Formula  Symmetry  System  Method  Remark  Magnetization M [μB per atom]  lab value
FePt4Ni2Pd  Pm  on the lattice of FeCo4Ni2Pd  r2SCAN meta-GGA  -  0.72  -
tetragonal Fe₃Co₃Pd₂  P4mm  at 3 GPa  r2SCAN meta-GGA  -  1.85  -
monoclinic SrMoF₆  C2/m  -  v2-sregTM  -  0.25  -
orthorhombic UPt  Cmcm  +3.6% biaxial strain in the (001) plane  TM  doubtful: a label or description may not fit the structure that was computed  0.82  unstrained UPt (CrB type, Cmcm): saturation moment per atom 0.113 μB
tetragonal Mg₇MnO₈  P4/mmm  -0.5% uniaxial strain along [110]  DFT (PBEsol)  -  0.31  -
rhombohedral MoSe₂  R-3m  on the lattice of SnSe2  TASK  -  0.67  -
hexagonal Mn₃N  P6₃22  -0.8% biaxial strain in the (10-10) plane  DFT (PBEsol)  -  0.62  -
orthorhombic HfMnCoPt  Pmmm  on the lattice of VMnCoPt  PBEsol+SOC  -  0.45  -
tetragonal Co₇Ni  I4/mmm  -  r2SCAN meta-GGA  -  1.75  -
Co3IrNi2  P2/m  -  LDA (VWN)  -  1.05  -
tetragonal NpCuNO  P4/nmm  -  HSE06 hybrid DFT  -  0.75  -
tetragonal Rh₅Fe  P4/mmm  -  PBEsol+SOC  not the ground state  0.40  -